DFT results

gas-phase abstraction Pt(CH3COCHCOCH3)2 + CH3 → Pt(CH3C(O)CHC(CH2)O)(CH3COCHCOCH3) + CH4, acac: acetylacetonate by ωB97X-D3(BJ) → activation entropy at 298 K and 1 bar relative to the separated reactants on the doublet surface -121.2 J/(mol K), zero-point energy correction to the activation enthalpy from separated reactants (doublet pathway) -2.5 kJ/mol
wurtzite ZnO alloyed with Na and B at 8.33% and 8.33% of the cation sites, respectively, fully relaxed, single Zn40Na4B4O48 SQS by GGA-PBEsol (remark: not checked against measurements) → longitudinal sound velocity v_33^D 6.07 km/s
clean Ge(001)-2×1, band of the Ge-H stretch of GeH bonded to three Ge (one mode per cell) at the reacting site after the step GeH4(g) → GeH3* + H* (at the two atoms of one dimer (bare Ge and bare Ge)), 2.6 nm² cell by r²SCAN+rVV10 (remark: the product may have lower forms) → average length of the bonds undergoing the stretching vibration 1.545 Å, Cartesian interatomic force constant along the bond 14.8 eV/Å²
amorphous oxide with a metal composition of In:Ga:Zn = 1:1:2, Zn atom (bonded to 4 O; 3.21 Å from the defect) at an O vacancy holding one H (charge -1; as H on metal; the missing O was bonded to 1 In, 1 Ga and 1 Zn; nearest metals Ga at 1.7 Å, In at 2.2 Å, Zn at 2.4 Å, Zn at 3.1 Å and Zn at 3.2 Å) by HSE06 on r²SCAN geometries (remark: such values missed their lab check; a learned potential made the glass; it may ionize in a larger cell; metals trap two of the electrons, and in HSE06 such forms are almost never as stable as charge +1) → QCC C_Q for Zn-67 -20.4 MHz
clean hexagonal 4H-SiC(11-20), surface C atom (bonded to 3 Si, and to C of the adsorbate; 0.1 Å above the adsorbate-free surface's top heavy atom) beside intact adsorbed pyridine, θ = 0.93 nm⁻² by r²SCAN+rVV10 → shortest C–Si bond length 1.85 Å, distance from C to its farthest bonded Si neighbor 1.99 Å, distance from C to the bonded C atom of the adsorbate 1.63 Å
barium titanate in P4mm, (110) cleavage, tetragonal perovskite, split-plane cut with one layer's atoms apportioned to the two halves, both faces O-terminated by r²SCAN (remark: in r2SCAN the structure is unstable, or nearly so, even before it's strained; this cut was chosen for its relaxed work, and a flat one may break fewer bonds) → cleavage stress σ at an opening of 1.05 Å (unrelaxed) 22.4 GPa, cleavage stress σ at an opening of 1.4 Å (unrelaxed) 15.8 GPa, cleavage stress σ at an opening of 1.9 Å (unrelaxed) 8.49 GPa, cleavage stress σ at an opening of 2.6 Å (unrelaxed) 3.31 GPa, cleavage stress σ at an opening of 3.6 Å (unrelaxed) 0.86 GPa
gas-phase protolysis MoHCp2F + HF → MoCp2F2 + H2 by transition-state theory with Eckart tunneling on ωB97M-V//ωB97X-D3(BJ) (remark: this method missed its lab check on rates) → log₁₀ of the second-order rate constant (cm³ molecule⁻¹ s⁻¹) in the infinite-pressure limit at 100 °C -36.7, log₁₀ of the second-order rate constant (cm³ molecule⁻¹ s⁻¹) in the infinite-pressure limit at 200 °C -31.6, log₁₀ of the second-order rate constant (cm³ molecule⁻¹ s⁻¹) in the infinite-pressure limit at 300 °C -28.2, log₁₀ of the second-order rate constant (cm³ molecule⁻¹ s⁻¹) in the infinite-pressure limit at 400 °C -25.8
tetragonal P4mm PbTiO3(001) slab between two Co-terminated CoAl(001) contacts held at the same potential, 16 cation planes thick, ending in TiO2 below and PbO above, CsCl-type CoAl strained to fit the film, abrupt single-domain model, at the bottom electrode by PBEsol on r²SCAN+rVV10 geometries (remark: the same calculation in r2SCAN+rVV10 missed its lab check; carriers spilled into the film in r2SCAN+rVV10, so barriers and fields reflect a pinned band edge, not the interface; sensitive to spin; includes any change in the interface's bonding) → change in electron Schottky barrier height on polarization reversal (P away from minus toward the electrode) 1.03 eV